Computed values

DFT (LDA) gives the (100) surface of AlB2PAs2 [Imm2] (8.8 Å film) a valence band maximum below the vacuum level of 5.48 eV.
MS-B86bl predicts that MgScRhPt intermetallic [No. 111] has a computed bandgap energy of 0.00 eV.
BEEF-vdW gives a slab cut parallel to the (101̄0) plane of Fe₆Co₅Ni intermetallic (slab thickness ca. 10 Å, Miller indices {211} in the underlying cubic lattice, Pt substitution at the outermost Fe positions) an electronic density of states near the Fermi level (within about 0.2 eV) of 0.862 states/eV per atom, a spin polarization around the Fermi energy of -67.40 % and a largest atomic spin magnetic moment of 2.838 μ_B.
r²SCAN+SOC predicts that a lithium substitutional on gold (site 1 of 4) in Au₄CuInSn₆ intermetallic [No. 146] (1 of 8 replaced) (remark: doubtful: it includes the strain energy of another functional's geometry) has a ΔE_sub of -0.20 eV.
r²SCAN+D3(BJ)-ATM predicts that a neutral missing zinc atom (site 5 of 5) in MgZn₅S₅Se [No. 156] (supercell size: 36 atoms) (remark: doubtful: the moment doesn't fit the electron count, so bands are partly filled on this k-mesh) has a computed maximum gap around the Fermi energy of 2.379 eV and a computed energy of the lowest unoccupied state relative to the highest occupied state of 0.000 eV.
r²SCAN+D3(BJ) predicts that a bismuth substitutional on tellurium (site 2 of 3) in Mo₄S₂Se₃Te₃ [No. 1] (1 of 6 replaced) has a ΔE_sub of 1.37 eV.
DFT-PBEsol gives a (0 1 0) slab of strontium tellurate [No. 13] (6.0 Å thick film) a γ_surf of 0.44 J m-2.
DFT-r2SCAN gives a cadmium substitutional on zinc in BaLaZn₂Si₂ (barium lanthanum zinc silicide) [No. 164] (1 of 8 replaced) an electronic density of states near the Fermi level (within about 0.4 eV) of 0.474 states/eV per atom.
DFT-r2SCAN gives Mg₆CuGaO₈ (magnesium copper gallium oxide) [No. 123] a length of lattice vector a of 4.205 Å and a c lattice constant of 8.562 Å.
DFT-HSE06 predicts that BaN₃Cl [No. 11] has a computed bandgap energy of 5.41 eV.
DFT-PBEsol predicts that neutral niobium on the cobalt site (next to 1 Co, 4 Nb and 7 Ru) in Nb₃Ru₅Co₂Ag₂ intermetallic [No. 6] (supercell size: 24 atoms) has an average outward relaxation of the first-neighbor shell around the defect of 0.075 Å and a maximum host-atom displacement of 0.214 Å.
HISS gives a calcium substitutional on strontium (12-fold site) in Sr₉In₃O₂ (strontium indium oxide) [No. 164] (1 of 18 replaced) an electronic density of states near the Fermi level (within about 0.4 eV) of 0.558 states/eV per atom.
optB88-vdW gives Cr substituting for Pd in PdSnF6 [P-31c] (1 in 6) (remark: doubtful: it includes the strain energy of another functional's geometry) a ΔE_sub of -5.65 eV.
rev-vdW-DF2 predicts that a (1 0 1) slab of CaAgF₄ (calcium silver fluoride) [No. 88] (9.9 Å thick film) (remark: doubtful: the cells may differ in a second way, such as a distortion that only some of them made, so their differences needn't come from the stated change) has a computed bandgap energy of 0.00 eV.
HISS predicts that a (101̄1) slab of Nb₆Cr₇ intermetallic [No. 166] (12.5 Å thick film) has a vacuum work function of 3.84 eV.
DFT-HSE06 predicts that a scandium substitutional on calcium (12-fold site) in Ca₂AsH [No. 63] (1 of 16 replaced) has a computed maximum gap around the Fermi energy of 1.630 eV and a computed energy of the lowest unoccupied state relative to the highest occupied state of 0.000 eV.
DFT-r2SCAN gives a neutral missing fluorine atom (site 1 of 3) in AgCu₄F₈ (silver copper fluoride) [No. 12] (vs. pure elements, 26 atoms/cell) a formation enthalpy of 3.34 eV.
optB88-vdW predicts that Hf₂VPtSe₆Te₂ [No. 6] has a magnetic moment per atom of 0.11 μB/atom.
M11 gives a neutral Al-on-In antisite in ScInAlN3 [C2/c] (36-atom cell) a computed maximum gap around the Fermi energy of 8.265 eV and a computed energy of the lowest unoccupied state relative to the highest occupied state of 8.265 eV.
DFT-PBEsol predicts that a mercury substitutional on aluminum in ScInAl₂N₄ (scandium indium aluminum nitride) [No. 12] (1 of 8 replaced) has a ΔE_sub of 6.87 eV.
TPSSh predicts that a neutral missing yttrium atom (site 1 of 2) in Y₃Sc₂InN₆ (yttrium scandium indium nitride) [No. 164] (supercell size: 48 atoms) (remark: doubtful: the moment doesn't fit the electron count, so bands are partly filled on this k-mesh) has a computed maximum gap around the Fermi energy of 0.773 eV, a computed energy of the lowest unoccupied state relative to the highest occupied state of 0.000 eV, a M_tot per cell of 2.495 μ_B and a largest atomic spin magnetic moment of 0.282 μ_B.
DFT (LDA) predicts that a (1 0 0) slab of Mg₂Sn₂GeO₈ [No. 12] (10.0 Å thick film) (remark: doubtful: it includes the strain energy of another functional's geometry) has a γ_surf of 1.03 J m-2.
DFT-PBEsol predicts that a (1 1 0) slab of SrMg₂Au intermetallic [No. 63] (8.2 Å thick film) (remark: doubtful) has an electronic density of states near the Fermi level (within about 0.2 eV) of 0.786 states/eV per atom.
vdW-DF3-opt2 gives a bromine substitutional on tellurium (site 2 of 4) in Cd₄ZnSTe₄ [No. 8] (1 of 12 replaced) a computed energy of the lowest unoccupied state relative to the highest occupied state of 0.000 eV.